First-principles data

Task: estimate the a tunnelling model on r2SCAN (VASP, relaxed) result for arsenic substituted for germanium on the film side of the interface between amorphous Ti₀.₅₀(Si,Ge)0.50 and the Si₀.₅Ge₀.₅ substrate (sample 9, site 8, surrounded by 6 Ti and 1 Ge).
Answer: log10 of the specific contact resistivity in Ω·cm² -9.13

Task: estimate the a tunnelling model on r2SCAN (our DFT code, on VASP's structure) result for Ga for Si in the film (site 10, with 6 Ti and 2 Si as neighbours) at a contact of amorphous Ti0.50Si0.50 on Si, sample 15.
Answer: log10 of the specific contact resistivity in Ω·cm² -8.96

Task: estimate the a tunnelling model on r2SCAN (VASP, relaxed) result for B-doped a-Ti₀.₃₃(Si,Ge)0.67/Si₀.₅Ge₀.₅ contact sample 4 (dopant on Si site 1, plane 5, coordination: 1 Ge + 3 Si).
Answer: log10 of the specific contact resistivity in Ω·cm² -9.43

Q: What does a tunnelling model on r2SCAN (VASP, relaxed) give for Se substituting for Si on the film side of the interface between Si and amorphous Ti₀.₅₀Si₀.₅₀ (sample 6, site 4, coordinated by 6 Ti and 1 Si)?
A: The log10 of the specific contact resistivity in Ω·cm² is -9.35.

Q: What does a tunnelling model on r2SCAN (VASP, relaxed) give for Ga-doped a-Ti₀.₃₃(Si,Ge)0.67/Si₀.₅Ge₀.₅ contact sample 4 (dopant on Si site 1, plane 2, coordination: 1 Ge + 3 Si)?
A: The log10 of the specific contact resistivity in Ω·cm² is -9.14.

Task: estimate the a tunnelling model on r2SCAN (VASP, relaxed) result for a substitutional antimony impurity at the amorphous-Ti₀.₆₂Si₀.₃₈-on-Si contact (sample 2, atomic plane 1, Si site 2, first shell of 3 Ti and 4 Si).
Answer: log10 of the specific contact resistivity in Ω·cm² -9.21

Task: estimate the a tunnelling model on r2SCAN (VASP, relaxed) result for a substitutional aluminum impurity at the amorphous-Ti₀.₅₀Si₀.₅₀-on-Si contact (sample 10, atomic plane 1, Si site 3, first shell of 2 Ti and 3 Si).
Answer: log10 of the specific contact resistivity in Ω·cm² -8.77

Q: What does a tunnelling model on r2SCAN (VASP, relaxed) give for a-Ti₀.₅₀Si₀.₅₀/Si (contact sample 3, dopant: As_Si, plane 5, site 1, NN: 4 Si)?
A: The log10 of the specific contact resistivity in Ω·cm² is -9.55.

Q: What does a tunnelling model on r2SCAN (VASP, relaxed) give for a substitutional indium impurity at the amorphous-Ti₀.₅₀Si₀.₅₀-on-Si contact (sample 9, atomic plane 1, Si site 2, first shell of 5 Ti and 2 Si)?
A: The log10 of the specific contact resistivity in Ω·cm² is -8.77.

Q: What does a tunnelling model on HSE06 with spin–orbit coupling give for S substituting for Si in the film (site 1, 2 Ti and 4 Si neighbors) of the amorphous Ti₀.₅₀Si₀.₅₀/Si contact (wide sample 2)?
A: The log10 of the specific contact resistivity in Ω·cm² is -9.24.

Q: What does a tunnelling model on HSE06 with spin–orbit coupling give for P for Si in plane 3 (site 4, with 4 Si as neighbours) at a contact of amorphous Ti0.50Si0.50 on Si, sample 14?
A: The log10 of the specific contact resistivity in Ω·cm² is -9.22.

Task: estimate the a tunnelling model on r2SCAN (VASP, relaxed) result for a substitutional tin impurity at the amorphous-Ti₀.₆₂Si₀.₃₈-on-Si contact (sample 1, atomic plane 2, Si site 3, first shell of 1 Ti and 4 Si).
Answer: log10 of the specific contact resistivity in Ω·cm² -9.22